| compound | space group | system | method | net spin moment [μB/atom] |
|---|---|---|---|---|
| GdKSeS | P2/m | - | MGGAC | 1.8 |
| U₂AsPS₂ | P4/nmm | (1,1) superlattice | r2SCAN meta-GGA | 0.9 |